First-principles data

ZrHfN2 (P4/mmm) by PBEsol -> lowest optical phonon at the zone centre (negative if imaginary) 177.4 cm⁻¹
Ge5Si (Imm2), +0.75% equibiaxial strain in (001) by Tersoff (force field) -> lowest optical phonon at the zone centre (negative if imaginary) 132.9 cm⁻¹
LaH2F (P6/mmm), +1.6% [11-20] uniaxial strain, lateral dimensions fixed by PBEsol -> lowest optical phonon at the zone centre (negative if imaginary) 52.08 cm⁻¹
SiGe3 (P-6m2) by Tersoff (force field) -> lowest optical phonon at the zone centre (negative if imaginary) 76.30 cm⁻¹
ordered Si0.5Ge0.5O2 (F-43m) by PBEsol -> lowest optical phonon at the zone centre (negative if imaginary) -125.6 cm⁻¹
platinum diselenide, free-standing 2D crystal, uniaxial ΔL/L_0 = +0.5% along the in-plane direction orthogonal to a shortest lattice vector by PET-OMAD-S (machine-learned potential) -> lowest optical phonon at the zone centre (negative if imaginary) 177.4 cm⁻¹
IrPd3Si4 (Pm) by PET-OMat-S (machine-learned potential) -> lowest optical phonon at the zone centre (negative if imaginary) 80.48 cm⁻¹
wurtzite GaAs (P63mc), +3.6% uniaxial strain along [0001], other dimensions held by MS2 -> lowest optical phonon at the zone centre (negative if imaginary) 60.43 cm⁻¹
Zr2Ta3C5 (I4/mmm) by PET-MAD-S 1.6 (machine-learned potential) -> lowest optical phonon at the zone centre (negative if imaginary) 77.12 cm⁻¹
Ti2CSn MAX phase (P63/mmc), -0.8% equibiaxial strain in (0001) by PET-MAD-S 1.6 (machine-learned potential) -> lowest optical phonon at the zone centre (negative if imaginary) 61.85 cm⁻¹
1T-SnSSe by optB88-vdW -> lowest optical phonon at the zone centre (negative if imaginary) 134.0 cm⁻¹
Ti4Pd7Ge6 (Im-3m) by PET-OMat-S (machine-learned potential) -> lowest optical phonon at the zone centre (negative if imaginary) -75.17 cm⁻¹
ordered CdS0.4Se0.4Te0.2 (I-4m2), -4.5% [001] uniaxial strain, lateral dimensions fixed by PET-OMat-S (machine-learned potential) -> lowest optical phonon at the zone centre (negative if imaginary) 27.94 cm⁻¹
ZrSi2Nb2N5 (R3m) by PET-OMAD-S (machine-learned potential) -> lowest optical phonon at the zone centre (negative if imaginary) 16.89 cm⁻¹
beta-quartz GeO2 (P6222) by LDA -> lowest optical phonon at the zone centre (negative if imaginary) -102.6 cm⁻¹
SnSi5 (Imm2) by GFN1-xTB (tight binding) -> lowest optical phonon at the zone centre (negative if imaginary) 73.43 cm⁻¹
Nb2TaC3 (Immm) by PET-OMat-S (machine-learned potential) -> lowest optical phonon at the zone centre (negative if imaginary) 118.0 cm⁻¹
ordered CuIn0.5Ga0.5O2 (P-3m1), +3.38% shear, axes [1-100] and [0001] by LDA -> lowest optical phonon at the zone centre (negative if imaginary) 35.13 cm⁻¹
MoSeTe (P-6m2), -3% biaxial strain in the (0001) plane, other dimensions held by LDA -> lowest optical phonon at the zone centre (negative if imaginary) 35.97 cm⁻¹
Ga2AsBr (R3m), +1% biaxial strain in the (0001) plane by LDA -> lowest optical phonon at the zone centre (negative if imaginary) 36.77 cm⁻¹
BeGeCTe (I212121) by PET-MAD-S 1.6 (machine-learned potential) -> lowest optical phonon at the zone centre (negative if imaginary) 108.2 cm⁻¹
wurtzite GaN (P63mc), +2% uniaxial strain along [1-100] by GFN1-xTB (tight binding) -> lowest optical phonon at the zone centre (negative if imaginary) 96.66 cm⁻¹
lanthanum lutetium oxide (R-3c) by PW91 -> lowest optical phonon at the zone centre (negative if imaginary) -87.39 cm⁻¹
HfCdCu2O4 (I4mm) by SevenNet-0 (machine-learned potential) -> lowest optical phonon at the zone centre (negative if imaginary) -132.2 cm⁻¹